Simulation summary

## MnAuSb (P4/nmm), on the lattice of LiAuSb
r²SCAN+rVV10 results
magnetic moment: 1.4 μB per atom